Within DFT-PBEsol, Hf$_{0.5}$Zr$_{0.5}$O$_2$:(Al,Ta) in the polar Pca2₁ phase, on 6.25% and 6.25% of cation sites respectively (stress-free, one Hf$_{14}$Zr$_{14}$Al$_2$Ta$_2$O$_{64}$ SQS, homogeneous ferroelectric reversal, oxygen shifting across the cation planes via the Pbcm phase) (remark: not checked against measurements) is found to have a switching barrier of 144.0 meV per formula unit, an energy of the reversed state relative to the start, with the dopants left in place of 2.9 meV per formula unit and a spontaneous polarization (half the charge switched along c) of 73.5 μC/cm². w-AlN:B with B at 16.7% of cation sites ((0001) film under -2% biaxial strain, one quasirandom Al$_{40}$B$_8$N$_{48}$ supercell, lowest of the unconstrained polarization-reversal paths found, 48 f.u. reversed) was studied in r2SCAN+rVV10 (remark: not checked against measurements), where its switching barrier equals 86.5 meV per formula unit. polar orthorhombic (Pca21) Hf0.5Zr0.5O2 with Ga on 6.25% of the cation sites and compensating vacancies on 1.56% of the O sites (stress-free, one quasi-random Hf15Zr15Ga2O63 cell, uniform polarization reversal through the tetragonal structure) was studied in r2SCAN+rVV10 (remark: not checked against measurements; the tetragonal structure is distorted), where its switching barrier equals 45.4 meV per formula unit, its energy of the reversed state relative to the start, with the dopants left in place equals 35.3 meV per formula unit and its spontaneous polarization (half the charge switched along c) equals 44.7 μC/cm². Pca2_1 HfO$_2$:(Gd,Si) with 6.25% Gd and 3.12% Si on the cation sublattice and 1.56% charge-compensating V_O on the O sublattice (unstressed, one Hf$_{29}$Gd$_2$SiO$_{63}$ SQS, uniform polarization inversion, polar → tetragonal → reversed polar) was studied in HSE06 on r2SCAN+rVV10 geometries (remark: not checked against measurements), where its switching barrier equals 52.3 meV per formula unit. Within r2SCAN+rVV10, HfO$_2$:(La,W) in the polar Pca2₁ phase, on 6.25% and 3.12% of cation sites respectively (fully relaxed, one Hf$_{29}$La$_2$WO$_{64}$ SQS, lowest unconstrained polarization switching pathway found for 32 f.u.) (remark: not checked against measurements) is found to have a switching barrier of 39.6 meV per formula unit. polar Pca2₁ orthorhombic Hf$_{0.5}$Zr$_{0.5}$O$_2$ (-3% biaxially strained (111) film, disorder represented by a single Hf$_{16}$Zr$_{16}$O$_{64}$ SQS, concerted polarization flip along the tetragonal pathway) was studied in DFT-PBEsol (remark: not checked against measurements; the tetragonal structure is distorted), where its switching barrier equals 36.1 meV per formula unit and its spontaneous polarization (half the charge switched along c) equals 60.2 μC/cm². Within DFT (LDA), Al$_{0.75}$Sc$_{0.25}$N (wurtzite), Zn content 8.33% and Si content 8.33% of cation sites (fully relaxed, one Al$_{28}$Sc$_{12}$Si$_4$Zn$_4$N$_{48}$ SQS, lowest unconstrained polarization switching pathway found for 48 f.u.) (remark: not checked against measurements) is found to have a switching barrier of 66.6 meV per formula unit. HfO$_2$:(Gd,Nb) in the polar Pca2₁ phase, on 12.5% and 12.5% of cation sites respectively (stress-free, one Hf$_{24}$Gd$_4$Nb$_4$O$_{64}$ SQS, homogeneous ferroelectric reversal, oxygen shifting across the cation planes via the Pbcm phase) was studied in DFT (LDA) (remark: not checked against measurements), where its switching barrier equals 133.0 meV per formula unit, its energy of the reversed state relative to the start, with the dopants left in place equals 0.9 meV per formula unit and its spontaneous polarization (half the charge switched along c) equals 66.5 μC/cm². gallium-doped Hf$_{0.5}$Zr$_{0.5}$O$_2$ in the polar Pca2_1 phase, Ga on 6.25% of cation sites with compensating V_O on 1.56% of O sites (-3% biaxially strained (001) film, disorder represented by a single Hf$_{15}$Zr$_{15}$Ga$_2$O$_{63}$ SQS, concerted polarization flip along the tetragonal pathway) was studied in DFT-r2SCAN (remark: not checked against measurements), where its switching barrier equals 67.9 meV per formula unit, its energy of the reversed state relative to the start, with the dopants left in place equals 38.0 meV per formula unit and its spontaneous polarization (half the charge switched along c) equals 54.2 μC/cm². gadolinium-doped HfO$_2$ in the polar Pca2_1 phase, Gd on 6.25% of cation sites with compensating V_O on 1.56% of O sites (stress-free boundary conditions, one quasirandom Hf$_{30}$Gd$_2$O$_{63}$ simulation cell, whole-cell polarization switching that swaps polar and spacer layers) was studied in r2SCAN+rVV10 (remark: not checked against measurements; another path to the same state is lower), where its switching barrier equals 93.5 meV per formula unit. Within HSE06 on r2SCAN+rVV10 geometries, magnesium-doped HfO$_2$ in the polar Pca2_1 phase, Mg on 3.12% of cation sites with compensating V_O on 1.56% of O sites (biaxially strained (+1%) (111) film, single Hf$_{31}$MgO$_{63}$ SQS, coherent polarization reversal by exchange of the polar and nonpolar spacer layers) (remark: not checked against measurements; may be too low, as this method's own top may lie elsewhere; another path to the same state is lower) is found to have a switching barrier of 43.9 meV per formula unit. Within HSE06 on r2SCAN+rVV10 geometries, polar orthorhombic (Pca21) ZrO2 with Ce on 6.25% of the cation sites ((111) film at 0% biaxial strain, one quasi-random Zr30Ce2O64 cell, lowest unconstrained path found for polarization reversal in 32 formula units) (remark: not checked against measurements) is found to have a switching barrier of 30.7 meV per formula unit. Ti-alloyed polar Pca2₁ HfO$_2$ with Ti on 6.25% of cation sites ((001) epitaxial film, biaxial strain of -3%, alloy modelled by one Hf$_{30}$Ti$_2$O$_{64}$ SQS, spatially uniform switching by oxygen transit through the metal planes, via Pbcm) was studied in DFT-PBEsol (remark: not checked against measurements), where its switching barrier equals 107.7 meV per formula unit, its energy of the reversed state relative to the start, with the dopants left in place equals 0.1 meV per formula unit and its spontaneous polarization (half the charge switched along c) equals 65.5 μC/cm². Within HSE06 on r2SCAN+rVV10 geometries, w-Al$_{0.83}$Sc$_{0.17}$N:In with In at 4.17% of cation sites (unstressed, one Al$_{38}$Sc$_8$In$_2$N$_{48}$ SQS, uniform polarity inversion across the flat-layer hexagonal state) (remark: not checked against measurements) is found to have a switching barrier of 175.3 meV per formula unit. Within HSE06 on r2SCAN+rVV10 geometries, wurtzite Al$_{0.67}$Sc$_{0.33}$N:Mg (6.25% of cation sites) with compensating N vacancies (2.08% of N sites) (unstressed, one Al$_{29}$Sc$_{16}$Mg$_3$N$_{47}$ SQS, uniform polarity inversion across the flat-layer hexagonal state) (remark: not checked against measurements) is found to have a switching barrier of 76.0 meV per formula unit. Within DFT (LDA), wurtzite ZnO with Mg on 66.7% of the cation sites ((0001) film at -2% biaxial strain, one quasi-random Mg32Zn16O48 cell, lowest unconstrained path found for polarization reversal in 48 formula units) (remark: not checked against measurements) is found to have a switching barrier of 67.9 meV per formula unit. Within DFT-PBEsol, AlN (wurtzite), Ca content 8.33% and Si content 8.33% of cation sites (ε = +2% (biaxial), (0001) film, Al$_{40}$Ca$_4$Si$_4$N$_{48}$ SQS supercell, collective wurtzite-to-wurtzite inversion via the layered-hexagonal geometry) (remark: not checked against measurements) is found to have a switching barrier of 276.7 meV per formula unit, an energy of the reversed state relative to the start, with the dopants left in place of 2.6 meV per formula unit and a spontaneous polarization (half the charge switched along c) of 122.0 μC/cm². Within DFT (LDA), wurtzite-type AlN with In substituting 8.33% of the cations in c-axis-oriented columns (no applied stress, Al$_{44}$In$_4$N$_{48}$ supercell, polarity inversion in 48 f.u. via the lowest-energy unconstrained route found) (remark: not checked against measurements) is found to have a switching barrier of 94.4 meV per formula unit. Ge-alloyed polar Pca2₁ Hf$_{0.5}$Zr$_{0.5}$O$_2$ with Ge on 9.38% of cation sites (stress-free, one Zr$_{15}$Hf$_{14}$Ge$_3$O$_{64}$ SQS, homogeneous ferroelectric reversal, oxygen shifting across the cation planes via the Pbcm phase) was studied in DFT (LDA) (remark: not checked against measurements), where its switching barrier equals 161.5 meV per formula unit, its energy of the reversed state relative to the start, with the dopants left in place equals -0.4 meV per formula unit and its spontaneous polarization (half the charge switched along c) equals 80.2 μC/cm². Within DFT-r2SCAN, w-AlN:In with In at 41.7% of cation sites (fully relaxed, one Al$_{28}$In$_{20}$N$_{48}$ SQS, lowest unconstrained polarization switching pathway found for 48 f.u.) (remark: not checked against measurements) is found to have a switching barrier of 89.1 meV per formula unit. Within DFT-r2SCAN, Hf$_{0.5}$Zr$_{0.5}$O$_2$:(In,Ta) in the polar Pca2₁ phase, on 12.5% and 12.5% of cation sites respectively (stress-free, one Hf$_{12}$Zr$_{12}$In$_4$Ta$_4$O$_{64}$ SQS, homogeneous ferroelectric reversal, oxygen shifting across the cation planes via the Pbcm phase) (remark: not checked against measurements) is found to have a switching barrier of 151.7 meV per formula unit, an energy of the reversed state relative to the start, with the dopants left in place of 1.9 meV per formula unit and a spontaneous polarization (half the charge switched along c) of 70.1 μC/cm². Within r2SCAN+rVV10, scandium-doped Hf$_{0.5}$Zr$_{0.5}$O$_2$ in the polar Pca2_1 phase, Sc on 6.25% of cation sites with compensating V_O on 1.56% of O sites ((001) film under 0% biaxial strain, one quasirandom Hf$_{15}$Zr$_{15}$Sc$_2$O$_{63}$ supercell, lowest of the unconstrained polarization-reversal paths found, 32 f.u. reversed) (remark: not checked against measurements; the path passes a structure below both polar states) is found to have a switching barrier of 32.9 meV per formula unit. Within r2SCAN+rVV10, polar orthorhombic (Pca21) Hf0.5Zr0.5O2 with Y on 6.25% of the cation sites and compensating vacancies on 1.56% of the O sites (stress-free, one quasi-random Hf15Zr15Y2O63 cell, uniform polarization reversal through the tetragonal structure) (remark: not checked against measurements) is found to have a switching barrier of 46.5 meV per formula unit, an energy of the reversed state relative to the start, with the dopants left in place of 16.5 meV per formula unit and a spontaneous polarization (half the charge switched along c) of 48.8 μC/cm². HfO$_2$:(Gd,Nb) in the polar Pca2₁ phase, on 6.25% and 6.25% of cation sites respectively (unstressed, one Hf$_{28}$Gd$_2$Nb$_2$O$_{64}$ SQS, uniform polarization inversion, polar → tetragonal → reversed polar) was studied in DFT (LDA) (remark: not checked against measurements; probably an upper bound), where its switching barrier equals 58.7 meV per formula unit.